Calculated properties

With r²SCAN, we obtain for LiHoZrS4 [Imma] a mean electron effective mass of 0.56 electron masses. With r²SCAN, we obtain for the potassium copper niobium sulfide KCu₂NbS₄ [Ama2, #40] a mean electron effective mass of 2.40 electron masses. With r²SCAN, we obtain for Na2Pb(CO3)2 [R-3] a mean electron effective mass of 0.77 electron masses. Calculations on Lu₃SCl₇ [P3m1, #156] with r²SCAN+rVV10 yield a mean electron effective mass of 1.20 electron masses. With r²SCAN+rVV10, we obtain for VSbS₃ [Pnma, #62] a mean electron effective mass of 2.30 electron masses. With r²SCAN+U, we obtain for the cobalt tin oxide CoSnO₃ [R3c, #161] a mean electron effective mass of 0.29 electron masses. With r²SCAN, we obtain for Y₂SeF₄ [R3̄m, #166] a mean electron effective mass of 0.56 electron masses. With r²SCAN+rVV10, we obtain for BaLaO₂I [P2₁/m, #11] a mean electron effective mass of 0.46 electron masses.